Relaxed structures from a DFT study of Mo at the coincidence interface of Rh(111) with bcc Ta(110)

They can include metastable forms and reference structures, such as a clean host or a free molecule. Learned potentials proposed many of the starting structures, and made any amorphous part.

A periodic cell (MoRh83Ta40), relaxed in r2SCAN with the first 22 atoms held:
124
Lattice="-4.0309 6.9817 0 -6.7181 -6.9817 0 -1.6862 0.5122 24.852" pbc="T T T"
Ta -6.962 -2.056 20.617
Ta -7.423 0.761 20.642
Ta -2.049 0.761 20.642
Ta -5.618 4.926 20.617
Ta -9.33 -3.496 20.652
Ta -9.821 -0.754 20.651
Ta -4.446 -0.754 20.651
Ta -10.343 2.073 20.652
Ta -4.969 2.073 20.652
Ta -7.986 3.486 20.652
Rh -5.959 -2.443 22.842
Rh -4.616 4.539 22.842
Rh -7.479 -4.71 22.873
Rh -8.701 -2.368 22.888
Rh -7.414 -0.171 22.936
Rh -8.74 2.199 22.877
Rh -3.366 2.199 22.877
Rh -6.136 2.272 22.873
Rh -7.358 4.614 22.888
Rh -6.07 6.811 22.936
Rh -10.134 -0.016 22.974
Rh -4.759 -0.016 22.974
Rh -7.063 -6.045 0.292
Rh -8.377 -3.718 0.292
Rh -5.7 -3.691 0.269
Rh -9.74 -1.387 0.298
Rh -7.085 -1.358 0.309
Rh -4.365 -1.387 0.299
Rh -1.708 -1.356 0.311
Rh -5.721 0.934 0.298
Rh -8.421 0.985 0.312
Rh -3.047 0.986 0.311
Rh -7.034 3.265 0.293
Rh -4.357 3.291 0.269
Rh -7.05 -4.473 2.477
Rh -8.403 -2.151 2.484
Rh -5.717 -2.151 2.484
Rh -3.026 -2.152 2.483
Rh -9.75 0.18 2.482
Rh -7.062 0.187 2.482
Rh -4.375 0.177 2.475
Rh -1.686 0.187 2.482
Rh -8.398 2.519 2.481
Rh -5.706 2.512 2.476
Rh -3.022 2.52 2.48
Rh -4.372 4.835 2.487
Rh -4.369 1.724 4.649
Rh -5.71 -5.248 4.672
Rh -7.059 -2.922 4.679
Rh -4.365 -2.92 4.682
Rh -8.387 -0.585 4.652
Rh -5.713 -0.594 4.672
Rh -3.036 -0.585 4.651
Rh -7.049 1.74 4.675
Rh -1.684 1.734 4.676
Rh -5.711 4.061 4.676
Rh -3.026 4.06 4.68
Rh -4.368 6.389 4.675
Rh -7.054 -6.013 6.865
Rh -8.401 -3.7 6.87
Rh -5.709 -3.703 6.874
Rh -9.754 -1.37 6.887
Rh -7.052 -1.373 6.861
Rh -4.358 -1.358 6.865
Rh -8.389 0.958 6.864
Rh -5.705 0.962 6.866
Rh -3.022 0.961 6.864
Rh -7.061 3.288 6.866
Rh -4.371 3.295 6.89
Rh -5.694 5.605 6.875
Rh -5.688 -2.17 9.037
Rh -7.036 0.147 9.037
Rh -1.629 0.145 9.038
Rh -9.745 0.198 9.048
Rh -4.362 0.205 9.049
Mo -4.347 4.808 9.028
Rh -7.078 -4.452 9.054
Rh -8.411 -2.121 9.059
Rh -2.997 -2.122 9.059
Rh -8.395 2.526 9.079
Rh -5.727 2.546 9.059
Rh -3.051 2.538 9.087
Rh -5.656 -0.658 11.218
Rh -4.307 6.323 11.227
Rh -9.656 -2.953 11.33
Rh -7.055 -2.878 11.331
Rh -4.284 -2.949 11.337
Rh -8.382 -0.511 11.272
Rh -2.997 -0.505 11.27
Rh -7.096 1.69 11.306
Rh -1.715 1.69 11.31
Rh -9.832 1.771 11.343
Rh -5.713 4.101 11.316
Rh -4.462 1.766 11.363
Ta -5.992 0.07 13.546
Ta -7.815 -4.173 13.552
Ta -5.463 -2.754 13.556
Ta -8.387 -1.448 13.564
Ta -3.011 -1.442 13.564
Ta -11.366 0.069 13.566
Ta -8.853 1.371 13.583
Ta -3.47 1.374 13.587
Ta -6.488 2.809 13.55
Ta -4.129 4.224 13.55
Ta -6.344 -4.88 15.947
Ta -9.331 -3.478 15.919
Ta -6.905 -2.094 15.926
Ta -9.864 -0.688 15.919
Ta -4.49 -0.687 15.917
Ta -7.427 0.706 15.929
Ta -2.05 0.704 15.934
Ta -5.003 2.102 15.941
Ta -7.987 3.505 15.923
Ta -5.561 4.888 15.93
Ta -7.823 -4.188 18.281
Ta -5.435 -2.786 18.26
Ta -8.385 -1.39 18.272
Ta -3.011 -1.389 18.273
Ta -11.323 0.004 18.289
Ta -5.949 0.006 18.285
Ta -8.905 1.409 18.282
Ta -3.53 1.411 18.278
Ta -6.479 2.795 18.28
Ta -4.091 4.196 18.26

A periodic cell (MoRh83Ta40), relaxed in r2SCAN with the first 22 atoms held:
124
Lattice="-4.0309 6.9817 0 -6.7181 -6.9817 0 -1.6862 0.5122 24.852" pbc="T T T"
Ta -6.962 -2.056 20.617
Ta -7.423 0.761 20.642
Ta -2.049 0.761 20.642
Ta -5.618 4.926 20.617
Ta -9.33 -3.496 20.652
Ta -9.821 -0.754 20.651
Ta -4.446 -0.754 20.651
Ta -10.343 2.073 20.652
Ta -4.969 2.073 20.652
Ta -7.986 3.486 20.652
Rh -5.959 -2.443 22.842
Rh -4.616 4.539 22.842
Rh -7.479 -4.71 22.873
Rh -8.701 -2.368 22.888
Rh -7.414 -0.171 22.936
Rh -8.74 2.199 22.877
Rh -3.366 2.199 22.877
Rh -6.136 2.272 22.873
Rh -7.358 4.614 22.888
Rh -6.07 6.811 22.936
Rh -10.134 -0.016 22.974
Rh -4.759 -0.016 22.974
Rh -7.068 -6.047 0.294
Rh -8.381 -3.719 0.295
Rh -5.706 -3.694 0.27
Rh -9.743 -1.389 0.294
Rh -7.088 -1.358 0.31
Rh -4.37 -1.39 0.296
Rh -1.713 -1.361 0.317
Rh -5.724 0.934 0.294
Rh -8.426 0.983 0.313
Rh -3.052 0.984 0.313
Rh -7.039 3.261 0.292
Rh -4.361 3.289 0.27
Rh -7.058 -4.476 2.482
Rh -8.407 -2.152 2.483
Rh -3.035 -2.15 2.482
Rh -5.725 -2.149 2.483
Rh -9.756 0.177 2.482
Rh -7.071 0.182 2.484
Rh -4.384 0.177 2.483
Rh -1.697 0.186 2.483
Rh -8.407 2.514 2.48
Rh -5.716 2.503 2.478
Rh -3.031 2.514 2.481
Rh -4.383 4.831 2.475
Rh -5.723 -5.249 4.671
Rh -7.067 -2.926 4.679
Rh -4.367 -2.918 4.656
Rh -8.413 -0.6 4.679
Rh -5.722 -0.6 4.677
Rh -3.03 -0.593 4.676
Rh -7.068 1.732 4.675
Rh -4.376 1.735 4.674
Rh -1.69 1.735 4.673
Rh -5.724 4.054 4.675
Rh -3.046 4.063 4.654
Rh -4.381 6.372 4.653
Rh -7.068 -6.014 6.877
Rh -8.4 -3.71 6.894
Rh -5.735 -3.719 6.882
Rh -9.753 -1.371 6.864
Rh -7.063 -1.371 6.864
Rh -4.376 -1.371 6.869
Rh -8.409 0.949 6.868
Rh -5.723 0.961 6.872
Rh -3.036 0.953 6.861
Rh -7.078 3.284 6.866
Rh -4.378 3.28 6.866
Rh -5.717 5.604 6.867
Mo -7.097 -4.449 9.04
Rh -5.72 -2.194 9.042
Rh -7.047 0.166 9.038
Rh -1.665 0.18 9.04
Rh -4.359 4.811 9.032
Rh -8.389 -2.158 9.057
Rh -3.051 -2.145 9.056
Rh -9.777 0.229 9.059
Rh -4.381 0.217 9.051
Rh -8.437 2.502 9.082
Rh -5.75 2.53 9.056
Rh -3.033 2.5 9.08
Rh -5.689 -0.654 11.224
Rh -4.345 6.321 11.233
Rh -4.311 -2.955 11.339
Rh -9.677 -2.948 11.334
Rh -7.073 -2.866 11.319
Rh -8.408 -0.512 11.261
Rh -3.039 -0.515 11.254
Rh -7.118 1.684 11.317
Rh -1.749 1.684 11.304
Rh -5.732 4.103 11.319
Rh -9.858 1.759 11.351
Rh -4.481 1.766 11.363
Ta -7.804 -4.162 13.547
Ta -6.469 2.823 13.548
Ta -5.452 -2.743 13.562
Ta -8.373 -1.434 13.565
Ta -2.994 -1.433 13.558
Ta -11.345 0.081 13.554
Ta -5.974 0.08 13.553
Ta -8.836 1.385 13.591
Ta -3.463 1.384 13.589
Ta -4.113 4.236 13.554
Ta -6.334 -4.874 15.942
Ta -9.319 -3.471 15.922
Ta -6.897 -2.084 15.926
Ta -9.85 -0.681 15.918
Ta -4.476 -0.68 15.916
Ta -7.417 0.714 15.933
Ta -2.042 0.712 15.933
Ta -4.991 2.109 15.942
Ta -7.977 3.511 15.925
Ta -5.553 4.896 15.924
Ta -7.818 -4.185 18.28
Ta -5.43 -2.78 18.261
Ta -8.38 -1.387 18.273
Ta -3.004 -1.386 18.271
Ta -11.318 0.008 18.287
Ta -5.944 0.009 18.287
Ta -8.9 1.415 18.28
Ta -3.526 1.414 18.279
Ta -6.473 2.798 18.281
Ta -4.086 4.2 18.259

A periodic cell (MoRh83Ta40), relaxed in r2SCAN with the first 22 atoms held:
124
Lattice="-4.0309 6.9817 0 -6.7181 -6.9817 0 -1.6862 0.5122 24.852" pbc="T T T"
Ta -6.962 -2.056 20.617
Ta -7.423 0.761 20.642
Ta -2.049 0.761 20.642
Ta -5.618 4.926 20.617
Ta -9.33 -3.496 20.652
Ta -9.821 -0.754 20.651
Ta -4.446 -0.754 20.651
Ta -10.343 2.073 20.652
Ta -4.969 2.073 20.652
Ta -7.986 3.486 20.652
Rh -5.959 -2.443 22.842
Rh -4.616 4.539 22.842
Rh -7.479 -4.71 22.873
Rh -8.701 -2.368 22.888
Rh -7.414 -0.171 22.936
Rh -8.74 2.199 22.877
Rh -3.366 2.199 22.877
Rh -6.136 2.272 22.873
Rh -7.358 4.614 22.888
Rh -6.07 6.811 22.936
Rh -10.134 -0.016 22.974
Rh -4.759 -0.016 22.974
Rh -7.07 -6.049 0.291
Rh -8.383 -3.719 0.293
Rh -5.708 -3.696 0.274
Rh -9.744 -1.39 0.298
Rh -7.09 -1.358 0.31
Rh -4.37 -1.39 0.297
Rh -1.714 -1.359 0.311
Rh -5.724 0.933 0.293
Rh -8.427 0.983 0.316
Rh -3.052 0.983 0.314
Rh -7.037 3.262 0.291
Rh -4.362 3.288 0.268
Rh -7.059 -4.474 2.475
Rh -8.411 -2.152 2.485
Rh -3.034 -2.151 2.483
Rh -5.725 -2.147 2.482
Rh -9.759 0.174 2.483
Rh -7.071 0.18 2.483
Rh -4.383 0.177 2.486
Rh -1.698 0.181 2.483
Rh -8.408 2.515 2.473
Rh -5.713 2.507 2.475
Rh -3.034 2.516 2.481
Rh -4.381 4.831 2.483
Rh -7.075 1.739 4.649
Rh -5.725 -5.25 4.668
Rh -7.064 -2.922 4.678
Rh -4.382 -2.938 4.656
Rh -8.407 -0.594 4.677
Rh -5.722 -0.594 4.673
Rh -3.037 -0.596 4.675
Rh -4.379 1.734 4.67
Rh -1.681 1.74 4.652
Rh -5.729 4.054 4.68
Rh -3.036 4.054 4.681
Rh -4.383 6.385 4.675
Rh -7.072 -6.02 6.858
Rh -8.419 -3.699 6.874
Rh -5.724 -3.711 6.868
Rh -9.749 -1.367 6.872
Rh -7.063 -1.376 6.858
Rh -4.378 -1.355 6.88
Rh -8.405 0.965 6.862
Rh -5.712 0.953 6.877
Rh -3.047 0.95 6.881
Rh -7.079 3.285 6.868
Rh -4.386 3.278 6.869
Rh -5.716 5.602 6.867
Rh -5.699 -2.167 9.031
Rh -7.03 0.162 9.037
Mo -4.394 0.196 9.044
Rh -1.682 0.172 9.035
Rh -4.362 4.805 9.035
Rh -7.11 -4.47 9.055
Rh -8.395 -2.109 9.055
Rh -3.048 -2.093 9.056
Rh -9.766 0.201 9.052
Rh -8.423 2.506 9.077
Rh -5.735 2.496 9.055
Rh -3.07 2.48 9.09
Rh -5.698 -0.653 11.22
Rh -4.348 6.323 11.225
Rh -9.679 -2.943 11.321
Rh -7.073 -2.875 11.321
Rh -4.302 -2.945 11.328
Rh -8.409 -0.506 11.264
Rh -3.03 -0.51 11.256
Rh -7.109 1.692 11.317
Rh -1.742 1.687 11.324
Rh -5.727 4.107 11.323
Rh -9.856 1.764 11.351
Rh -4.478 1.774 11.361
Ta -7.81 -4.161 13.549
Ta -5.451 -2.745 13.553
Ta -8.366 -1.433 13.561
Ta -2.991 -1.44 13.566
Ta -11.341 0.079 13.556
Ta -5.967 0.081 13.561
Ta -8.839 1.386 13.583
Ta -3.457 1.377 13.592
Ta -6.467 2.817 13.55
Ta -4.107 4.236 13.55
Ta -6.334 -4.874 15.944
Ta -9.321 -3.471 15.923
Ta -6.895 -2.088 15.925
Ta -9.849 -0.682 15.918
Ta -4.473 -0.684 15.917
Ta -7.417 0.712 15.931
Ta -2.039 0.713 15.933
Ta -4.991 2.107 15.945
Ta -7.977 3.511 15.924
Ta -5.551 4.895 15.925
Ta -7.818 -4.185 18.281
Ta -5.43 -2.782 18.26
Ta -8.379 -1.387 18.272
Ta -3.005 -1.386 18.272
Ta -11.317 0.008 18.287
Ta -5.943 0.008 18.287
Ta -8.9 1.413 18.28
Ta -3.526 1.414 18.28
Ta -6.474 2.796 18.282
Ta -4.086 4.2 18.26

A periodic cell (MoRh83Ta40), relaxed in r2SCAN with the first 22 atoms held:
124
Lattice="-4.0309 6.9817 0 -6.7181 -6.9817 0 -1.6862 0.5122 24.852" pbc="T T T"
Ta -6.962 -2.056 20.617
Ta -7.423 0.761 20.642
Ta -2.049 0.761 20.642
Ta -5.618 4.926 20.617
Ta -9.33 -3.496 20.652
Ta -9.821 -0.754 20.651
Ta -4.446 -0.754 20.651
Ta -10.343 2.073 20.652
Ta -4.969 2.073 20.652
Ta -7.986 3.486 20.652
Rh -5.959 -2.443 22.842
Rh -4.616 4.539 22.842
Rh -7.479 -4.71 22.873
Rh -8.701 -2.368 22.888
Rh -7.414 -0.171 22.936
Rh -8.74 2.199 22.877
Rh -3.366 2.199 22.877
Rh -6.136 2.272 22.873
Rh -7.358 4.614 22.888
Rh -6.07 6.811 22.936
Rh -10.134 -0.016 22.974
Rh -4.759 -0.016 22.974
Rh -7.066 -6.044 0.295
Rh -8.382 -3.718 0.298
Rh -5.703 -3.691 0.266
Rh -9.743 -1.387 0.297
Rh -7.086 -1.356 0.311
Rh -4.368 -1.388 0.297
Rh -1.711 -1.356 0.311
Rh -5.723 0.936 0.294
Rh -8.423 0.985 0.313
Rh -3.051 0.984 0.311
Rh -7.036 3.265 0.293
Rh -4.36 3.291 0.267
Rh -7.055 -4.474 2.47
Rh -8.406 -2.146 2.483
Rh -5.719 -2.146 2.481
Rh -3.031 -2.149 2.484
Rh -9.752 0.178 2.481
Rh -7.067 0.186 2.487
Rh -4.38 0.179 2.482
Rh -1.694 0.183 2.484
Rh -8.4 2.52 2.48
Rh -5.712 2.51 2.476
Rh -3.027 2.521 2.477
Rh -4.377 4.835 2.484
Rh -5.727 -5.239 4.649
Rh -4.362 1.745 4.649
Rh -7.063 -2.934 4.653
Rh -4.379 -2.923 4.682
Rh -8.402 -0.591 4.673
Rh -5.719 -0.592 4.674
Rh -3.033 -0.592 4.676
Rh -7.059 1.738 4.672
Rh -1.687 1.736 4.67
Rh -5.718 4.057 4.678
Rh -3.026 4.063 4.679
Rh -4.371 6.391 4.676
Rh -7.058 -6.009 6.86
Rh -8.41 -3.695 6.871
Rh -5.724 -3.703 6.864
Rh -9.746 -1.364 6.86
Rh -7.058 -1.354 6.88
Rh -4.367 -1.37 6.864
Rh -8.39 0.956 6.878
Rh -5.731 0.96 6.88
Rh -3.034 0.962 6.86
Rh -7.071 3.292 6.873
Rh -4.375 3.277 6.869
Rh -5.709 5.613 6.87
Rh -5.712 -2.138 9.028
Rh -9.75 0.201 9.046
Mo -7.035 0.171 9.033
Rh -1.662 0.173 9.036
Rh -4.338 4.826 9.037
Rh -7.083 -4.445 9.052
Rh -8.388 -2.102 9.051
Rh -3.025 -2.124 9.053
Rh -4.4 0.204 9.055
Rh -8.406 2.474 9.085
Rh -5.756 2.517 9.058
Rh -3.058 2.489 9.081
Rh -5.663 -0.653 11.229
Rh -4.335 6.33 11.225
Rh -9.672 -2.942 11.322
Rh -7.063 -2.867 11.33
Rh -4.293 -2.94 11.324
Rh -8.404 -0.505 11.258
Rh -3.018 -0.51 11.257
Rh -7.099 1.7 11.308
Rh -1.731 1.694 11.308
Rh -5.72 4.108 11.327
Rh -9.841 1.773 11.36
Rh -4.474 1.771 11.367
Ta -7.817 -4.169 13.549
Ta -5.463 -2.75 13.551
Ta -8.374 -1.447 13.566
Ta -3.006 -1.438 13.559
Ta -11.356 0.072 13.553
Ta -5.996 0.088 13.558
Ta -8.848 1.377 13.59
Ta -3.469 1.374 13.588
Ta -6.481 2.829 13.559
Ta -4.115 4.227 13.552
Ta -6.342 -4.879 15.946
Ta -9.326 -3.477 15.923
Ta -6.902 -2.092 15.925
Ta -9.858 -0.688 15.918
Ta -4.485 -0.683 15.916
Ta -7.425 0.709 15.938
Ta -2.047 0.708 15.933
Ta -4.999 2.106 15.946
Ta -7.986 3.509 15.923
Ta -5.558 4.89 15.925
Ta -7.821 -4.187 18.282
Ta -5.433 -2.784 18.259
Ta -8.382 -1.389 18.273
Ta -3.009 -1.387 18.271
Ta -11.322 0.004 18.287
Ta -5.947 0.006 18.288
Ta -8.904 1.41 18.281
Ta -3.529 1.411 18.28
Ta -6.479 2.795 18.282
Ta -4.09 4.197 18.26

A periodic cell (MoRh83Ta40), relaxed in r2SCAN with the first 22 atoms held:
124
Lattice="-4.0309 6.9817 0 -6.7181 -6.9817 0 -1.6862 0.5122 24.852" pbc="T T T"
Ta -6.962 -2.056 20.617
Ta -7.423 0.761 20.642
Ta -2.049 0.761 20.642
Ta -5.618 4.926 20.617
Ta -9.33 -3.496 20.652
Ta -9.821 -0.754 20.651
Ta -4.446 -0.754 20.651
Ta -10.343 2.073 20.652
Ta -4.969 2.073 20.652
Ta -7.986 3.486 20.652
Rh -5.959 -2.443 22.842
Rh -4.616 4.539 22.842
Rh -7.479 -4.71 22.873
Rh -8.701 -2.368 22.888
Rh -7.414 -0.171 22.936
Rh -8.74 2.199 22.877
Rh -3.366 2.199 22.877
Rh -6.136 2.272 22.873
Rh -7.358 4.614 22.888
Rh -6.07 6.811 22.936
Rh -10.134 -0.016 22.974
Rh -4.759 -0.016 22.974
Rh -7.061 -6.046 0.29
Rh -8.375 -3.718 0.294
Rh -5.699 -3.692 0.268
Rh -9.737 -1.389 0.297
Rh -7.082 -1.356 0.312
Rh -4.365 -1.39 0.295
Rh -1.707 -1.356 0.312
Rh -5.719 0.936 0.291
Rh -8.419 0.985 0.312
Rh -3.046 0.981 0.318
Rh -7.031 3.264 0.294
Rh -4.356 3.29 0.267
Rh -7.046 -4.472 2.476
Rh -3.026 -2.152 2.484
Rh -8.399 -2.148 2.487
Rh -5.715 -2.149 2.483
Rh -9.744 0.181 2.481
Rh -7.062 0.186 2.484
Rh -4.372 0.182 2.479
Rh -1.688 0.184 2.476
Rh -8.395 2.519 2.48
Rh -5.705 2.509 2.478
Rh -3.022 2.523 2.478
Rh -4.369 4.833 2.482
Rh -5.712 -5.247 4.674
Rh -7.055 -2.922 4.677
Rh -4.369 -2.921 4.681
Rh -8.395 -0.592 4.676
Rh -5.698 -0.584 4.652
Rh -3.022 -0.593 4.671
Rh -7.05 1.734 4.675
Rh -4.361 1.741 4.672
Rh -1.679 1.725 4.65
Rh -5.707 4.062 4.679
Rh -3.021 4.062 4.677
Rh -4.376 6.395 4.65
Rh -7.051 -6.016 6.859
Rh -8.405 -3.683 6.883
Rh -5.708 -3.71 6.869
Rh -9.723 -1.372 6.879
Rh -7.06 -1.38 6.883
Rh -4.362 -1.364 6.859
Rh -8.393 0.968 6.865
Rh -5.704 0.962 6.866
Rh -3.014 0.958 6.863
Rh -7.055 3.29 6.878
Rh -4.366 3.277 6.865
Rh -5.696 5.618 6.863
Rh -5.703 -2.167 9.035
Mo -8.384 -2.12 9.041
Rh -7.031 0.159 9.037
Rh -4.376 0.185 9.047
Rh -1.639 0.176 9.033
Rh -4.32 4.81 9.041
Rh -7.09 -4.415 9.058
Rh -3.012 -2.117 9.058
Rh -9.718 0.172 9.051
Rh -8.409 2.509 9.081
Rh -3.025 2.514 9.078
Rh -5.717 2.555 9.056
Rh -5.654 -0.656 11.233
Rh -4.306 6.331 11.231
Rh -9.662 -2.948 11.321
Rh -7.044 -2.872 11.321
Rh -4.286 -2.945 11.332
Rh -8.37 -0.496 11.26
Rh -2.998 -0.503 11.255
Rh -7.092 1.7 11.306
Rh -1.714 1.697 11.313
Rh -4.461 1.768 11.344
Rh -5.706 4.115 11.337
Rh -9.83 1.771 11.355
Ta -6 0.069 13.549
Ta -6.48 2.818 13.549
Ta -7.823 -4.173 13.556
Ta -5.458 -2.76 13.56
Ta -8.386 -1.459 13.56
Ta -3.017 -1.439 13.556
Ta -11.368 0.07 13.553
Ta -8.848 1.37 13.589
Ta -3.478 1.376 13.581
Ta -4.125 4.23 13.56
Ta -6.344 -4.882 15.946
Ta -9.332 -3.477 15.926
Ta -6.906 -2.095 15.925
Ta -9.862 -0.691 15.918
Ta -4.49 -0.688 15.916
Ta -7.427 0.705 15.934
Ta -2.055 0.707 15.931
Ta -5.004 2.102 15.941
Ta -7.986 3.504 15.923
Ta -5.565 4.89 15.924
Ta -7.823 -4.188 18.282
Ta -5.434 -2.785 18.26
Ta -8.384 -1.39 18.272
Ta -3.01 -1.39 18.27
Ta -11.324 0.004 18.287
Ta -5.949 0.004 18.287
Ta -8.905 1.408 18.281
Ta -3.531 1.411 18.28
Ta -6.48 2.793 18.28
Ta -4.091 4.198 18.26

A periodic cell (MoRh83Ta40), relaxed in r2SCAN with the first 22 atoms held:
124
Lattice="-4.0309 6.9817 0 -6.7181 -6.9817 0 -1.6862 0.5122 24.852" pbc="T T T"
Ta -6.962 -2.056 20.617
Ta -7.423 0.761 20.642
Ta -2.049 0.761 20.642
Ta -5.618 4.926 20.617
Ta -9.33 -3.496 20.652
Ta -9.821 -0.754 20.651
Ta -4.446 -0.754 20.651
Ta -10.343 2.073 20.652
Ta -4.969 2.073 20.652
Ta -7.986 3.486 20.652
Rh -5.959 -2.443 22.842
Rh -4.616 4.539 22.842
Rh -7.479 -4.71 22.873
Rh -8.701 -2.368 22.888
Rh -7.414 -0.171 22.936
Rh -8.74 2.199 22.877
Rh -3.366 2.199 22.877
Rh -6.136 2.272 22.873
Rh -7.358 4.614 22.888
Rh -6.07 6.811 22.936
Rh -10.134 -0.016 22.974
Rh -4.759 -0.016 22.974
Rh -7.069 -6.045 0.293
Rh -8.382 -3.716 0.295
Rh -5.707 -3.692 0.266
Rh -9.745 -1.386 0.297
Rh -7.089 -1.355 0.309
Rh -4.372 -1.388 0.302
Rh -1.714 -1.354 0.308
Rh -5.726 0.937 0.293
Rh -8.426 0.986 0.314
Rh -3.052 0.987 0.313
Rh -7.039 3.266 0.295
Rh -4.362 3.291 0.269
Rh -7.06 -4.472 2.477
Rh -8.411 -2.146 2.483
Rh -5.724 -2.144 2.48
Rh -3.036 -2.149 2.477
Rh -9.758 0.182 2.482
Rh -7.073 0.188 2.485
Rh -4.384 0.184 2.481
Rh -1.697 0.189 2.482
Rh -8.408 2.518 2.482
Rh -5.715 2.509 2.475
Rh -3.032 2.521 2.483
Rh -4.379 4.838 2.481
Rh -5.727 -5.242 4.672
Rh -7.058 -2.911 4.654
Rh -4.381 -2.92 4.676
Rh -8.411 -0.592 4.677
Rh -5.72 -0.587 4.677
Rh -3.038 -0.601 4.653
Rh -7.063 1.741 4.674
Rh -4.379 1.74 4.668
Rh -1.693 1.74 4.673
Rh -5.736 4.068 4.655
Rh -3.037 4.063 4.677
Rh -4.385 6.39 4.677
Rh -7.068 -6.02 6.862
Rh -8.433 -3.695 6.886
Rh -5.732 -3.702 6.862
Rh -9.754 -1.357 6.867
Rh -7.059 -1.37 6.863
Rh -4.375 -1.362 6.871
Rh -8.409 0.967 6.871
Rh -5.726 0.967 6.859
Rh -3.039 0.977 6.874
Rh -7.073 3.299 6.869
Rh -4.375 3.275 6.878
Rh -5.722 5.612 6.862
Rh -5.721 -2.186 9.034
Rh -9.766 0.207 9.048
Rh -7.033 0.189 9.037
Rh -1.687 0.207 9.036
Rh -4.342 4.784 9.04
Rh -7.114 -4.442 9.055
Rh -8.413 -2.124 9.053
Rh -3.029 -2.115 9.053
Rh -4.376 0.234 9.059
Rh -8.426 2.51 9.081
Rh -5.738 2.534 9.054
Mo -3.049 2.509 9.067
Rh -5.692 -0.657 11.219
Rh -4.342 6.334 11.215
Rh -9.686 -2.929 11.311
Rh -7.081 -2.877 11.335
Rh -4.307 -2.945 11.317
Rh -8.407 -0.504 11.261
Rh -3.028 -0.505 11.272
Rh -7.116 1.693 11.313
Rh -1.739 1.69 11.3
Rh -5.727 4.116 11.337
Rh -9.859 1.768 11.365
Rh -4.489 1.766 11.353
Ta -5.979 0.067 13.55
Ta -7.811 -4.173 13.555
Ta -5.457 -2.758 13.55
Ta -8.37 -1.448 13.56
Ta -3.001 -1.445 13.564
Ta -11.351 0.059 13.554
Ta -8.843 1.37 13.589
Ta -3.459 1.376 13.585
Ta -6.473 2.813 13.55
Ta -4.117 4.219 13.56
Ta -6.336 -4.883 15.945
Ta -9.324 -3.479 15.926
Ta -6.898 -2.096 15.926
Ta -9.852 -0.691 15.918
Ta -4.48 -0.69 15.917
Ta -7.418 0.704 15.933
Ta -2.045 0.704 15.931
Ta -4.992 2.1 15.943
Ta -7.981 3.503 15.923
Ta -5.554 4.886 15.925
Ta -7.819 -4.19 18.282
Ta -5.43 -2.786 18.26
Ta -8.38 -1.392 18.273
Ta -3.006 -1.389 18.271
Ta -11.319 0.003 18.287
Ta -5.944 0.003 18.287
Ta -8.901 1.409 18.28
Ta -3.527 1.409 18.28
Ta -6.475 2.794 18.281
Ta -4.087 4.196 18.261
